DFT results

1. ScNbO4 (space group C2/c), (010) surface plane, thickness t = 10.5 Å: HSE06 (remark: doubtful: the cells may differ in a second way, such as a distortion that only some of them made, so their differences needn't come from the stated change) electron affinity χ 2.57 eV
2. HfSn3S5Se3 (space group Pm), nanosheet, 2 monolayers: r2SCAN+rVV10+SOC (remark: doubtful) electron affinity χ 5.70 eV
3. Y2LuScO6 (space group P21/c), (010) surface plane, thickness t = 8.2 Å: r2SCAN electron affinity χ 2.00 eV
4. Al2B2P3Sb (space group R3m), (11-20) surface plane, thickness t = 9.1 Å: HSE06 electron affinity χ 4.42 eV
5. Na2TiNi2S4 (space group C2/m), (010) surface plane, thickness t = 5.2 Å: r2SCAN electron affinity χ 4.21 eV
6. ordered Hf0.4Zr0.6Se2 (space group C2/m), nanosheet, layer number N = 1: r2SCAN+D3(BJ)-ATM electron affinity χ 5.08 eV
7. LiOsF6 (space group R-3), (10-10) surface plane, thickness t = 4.6 Å: HSE06 electron affinity χ 6.23 eV
8. RbAlS2 (space group Ama2), (110) surface plane, thickness t = 10.5 Å: HSE06 electron affinity χ 2.48 eV
9. Ba2InPbP (space group P21/m), (010) surface, 9.5 Å film: BEEF-vdW electron affinity χ 3.38 eV
10. SrAs2O6 (space group P63/mcm), (10-11) surface plane, thickness t = 5.9 Å: HSE03 electron affinity χ 3.31 eV
11. ordered GaTe0.5Se0.5 (space group P63mc), nanosheet, 3 monolayers: HSE06+D3 (remark: doubtful) electron affinity χ 4.54 eV
12. RhPoBr, V(Br)× defect in a sheet, supercell size: 36 atoms: HISS electron affinity χ 4.07 eV
13. CsAsH (space group C2/m), (010) surface plane, thickness t = 5.6 Å: HSEsol electron affinity χ 0.68 eV
14. Co2P2O7 (space group P21/c), (010) surface, 4.8 Å film: HSE06 (remark: not the ground state) electron affinity χ 3.65 eV
15. In2Ga2Se3Te, neutral Se vacancy (site 3 of 3) in a sheet, 32-atom cell: vdW-DF2 (remark: doubtful) electron affinity χ 4.81 eV
16. ordered Cd0.5Zn0.5S0.75Se0.25 (space group R3m), (11-20) surface plane, thickness t = 6.0 Å: r2SCAN+D4 electron affinity χ 3.76 eV
17. SrInAlTe4 (space group P4/nbm), (100) surface plane, thickness t = 12.4 Å: HSE06 electron affinity χ 4.12 eV
18. weissbergite (TlSbS2), (001) surface plane, thickness t = 11.2 Å: HSE06 electron affinity χ 3.31 eV
19. Pb4SnSe2Te3 (space group Imm2), (100) surface plane, thickness t = 8.9 Å: optB88-vdW electron affinity χ 3.91 eV
20. Cs2MoOF5, (100) film, about 10 Å thick ({110} on the underlying cubic axes), with Cl for the outermost F: r2SCAN electron affinity χ 4.17 eV
21. CdSbO2Cl (space group P21/m), (010) surface plane, thickness t = 8.0 Å: HISS+SOC electron affinity χ 2.94 eV
22. MgGeO3, (110)-cut slab, around 8 angstroms thick, outermost oxygen swapped out for selenium: HSE06 (remark: doubtful) electron affinity χ 4.72 eV
23. PbAl2ZrO6 (space group P-3m1), (10-10) surface plane, thickness t = 6.0 Å: PBEsol electron affinity χ 3.23 eV
24. Pt3S2Te3Se, sheet: PBEsol (remark: doubtful) electron affinity χ 4.48 eV
25. Rb2Se5 (space group C2/m), (010) surface plane, thickness t = 8.5 Å: WC electron affinity χ 3.43 eV
26. Cs2In2As2S, (110)-cut slab, ~12 Å thick, indexed on the ordered crystal's axes, outermost Cs replaced by K: PBEsol electron affinity χ 2.79 eV
27. ordered InP0.5As0.5 (space group Pmn21), (010) surface plane, thickness t = 17.0 Å: r2SCAN electron affinity χ 4.14 eV
28. Ga3Al2NP4 (space group Cm), (010) surface plane, thickness t = 5.6 Å: HSE06 electron affinity χ 4.58 eV
29. CdMn2Br6 (space group P-31m), nanosheet, layer number N = 1: BEEF-vdW electron affinity χ 4.56 eV
30. BaZrN2 (space group P4/nmm), (100) surface, 8.3 Å film: HSE06 electron affinity χ 1.09 eV
31. Sr2SeBr2, Te(Br) defect in a sheet, site fraction 1/14: r2SCAN+D3(BJ) electron affinity χ 5.75 eV
32. Pb3Sn2Se2Te3 (space group C2/m), (100) surface plane, thickness t = 19.1 Å: r2SCAN electron affinity χ 3.99 eV